Calculated properties

- monoclinic TeAsI in P21/m, no. 11: DSH computed widest gap near the Fermi level 1.265 eV, computed gap between filled and empty levels 1.265 eV
- K2CdO2 in Pbcn, (010) surface, 9.2 Å film: PBEsol electron affinity 2.2 eV
- trigonal strontium iron tin oxide Sr3Fe2SnO9 in P-3m1, no. 164: HSE06 volume 12 Å³/atom
- cubic magnesium indium nitride Mg6In2N in Fm-3m, no. 225: HSEsol computed band gap 0.0 eV
- cubic intermetallic HfZrMoIr in F-43m, no. 216, (110) face, 9.2 Å thin film: r²SCAN mean distance to the nearest neighbour 2.763 Å, distance between the film's outermost nuclei 6.960 Å, shortest distance between two atoms 2.697 Å
- RbNaPtAs2 in Cmcm, Si substituting for As, 1 in 16: N12 substitution energy 0.9 eV
- monoclinic Ta2NbCN2 in Cm, no. 8: r²SCAN lattice constant a 7.712 Å, lattice constant b 2.980 Å, lattice constant c 11.79 Å
- hexagonal Hf4GaAsN2 in P-6m2, no. 187: PET-OMAD-S (machine-learned potential) lowest optical phonon at the zone centre (negative if imaginary) 68.37 cm⁻¹
- Ba8ZnGa2 in C2/m, (110) surface, 11.0 Å film: r²SCAN work function 2.2 eV
- orthorhombic CuAsSe in Pnma, no. 62, (100) face, 11.6 Å thin film: vdW-DF2 (remark: doubtful) work function 4.6 eV
- rhombohedral hafnium tantalum antimonide HfTa3Sb4 in R3, no. 146: r²SCAN density 12.33 g/cm³, mean distance to the nearest neighbour 2.802 Å, lattice constant a 7.701 Å, lattice constant c 9.507 Å, mean distance from Hf to its 13 nearest neighbours 3.126 Å, mean distance from Ta to its 13 nearest neighbours 3.123 Å
- tetragonal intermetallic AgCuZn2 in I-4m2, no. 119: HSE06 (remark: doubtful: it includes the strain energy of another functional's geometry) energy of formation -0.1 eV/atom